| crystal | case | theory | remark | energy cost of splitting off one atom as an isolated adatom [eV] |
|---|---|---|---|---|
| Cu_6/Si(100)-(2×1) with each dimer capped by one NH2 and one H, all NH2 groups lying along one side of the row | lowest-energy isomer identified, without surface reaction | rev-vdW-DF2 | the same calculation in r2SCAN+rVV10 missed its lab check; an atom lies within the surface; may include a change of the surface itself; includes the cost of raising sunken adatoms to the surface; a larger cell may hold a lower, longer shape; rests on an intact structure that is metastable against reacting with the surface | 0.89 |